Simulation summary

Within r2SCAN on HSE06 geometries, Sc on Hf's site next to Ti on Hf's site in HfO2 (Pca21) (charge 0, spin 1/2, about C1 symmetry, nucleus: O with 1 Ti at 2.03 Å and 2 Hf at 2.08 to 2.16 Å, 2.56 Å from the atom with the most spin) (remark: a lower, rearranged state exists; the electron may be partly the host's own; in a test radical the isotropic part was over 25% off the all-electron value) is found to have an isotropic ¹⁷O hyperfine constant A_iso of -14.6 MHz and an anisotropic part b of the ¹⁷O hyperfine interaction (A∥ = a_iso + 2b) of -15.0 MHz.